{"formula": "Hf4C3N", "sg": "No. 123", "case": "(110)-oriented surface, 11.4 Å slab", "xc": "hybrid DFT (HSE06)", "DOS within ~0.2 eV of EF [states/eV per atom]": 0.117}
{"formula": "argutite (germania)", "case": "Se_Ge defect, Se doping level: 6.25%", "xc": "hybrid DFT (HSE06)", "computed largest Eg near the Fermi energy [eV]": 2.949, "computed HOMO-LUMO gap [eV]": 2.949, "expt.": "undoped GeO2 (rutile, P42/mnm): band gap = 4.68 eV"}
{"formula": "α-Ta5Si3", "sg": "I4/mcm", "xc": "hybrid DFT (HSE06)", "DOS within ~0.4 eV of EF [states/eV per atom]": 0.305}
{"formula": "GdPd2Si", "sg": "No. 62", "case": "(100)-oriented surface, 7.3 Å slab", "xc": "hybrid DFT (HSE06)", "DOS within ~0.2 eV of EF [states/eV per atom]": 0.375, "near-EF spin polarization [%]": 26.30, "largest on-site spin moment [Bohr magnetons]": 7.172}
{"formula": "BaMgAuSi2", "sg": "No. 22", "xc": "DFT (r2SCAN)", "lattice parameter a [angstrom]": 6.358, "unit cell dimension b [angstrom]": 6.361, "lattice parameter c [angstrom]": 10.85, "density ρ [g/cc]": 6.277, "mean distance to the closest neighbouring atom [angstrom]": 2.734, "average nearest-neighbor distance around Si (CN = 5) [angstrom]": 2.647}
{"formula": "SrCaMg4O6", "sg": "No. 5", "xc": "vdW-DF-cx", "hole effective mass mh* harmonically averaged over directions [m₀]": 0.970}
{"formula": "Hf3Zr3AlBi2", "sg": "P-62m", "case": "neutral Al-on-Bi antisite, 27-atom cell", "xc": "hybrid DFT (HSE06)", "DOS within ~0.4 eV of EF [states/eV per atom]": 0.413}
{"formula": "Ca2Zn3", "sg": "No. 71", "case": "(100)-oriented surface, 4.4 Å slab", "xc": "BLYP", "surface energy σ [J m-2]": 0.79}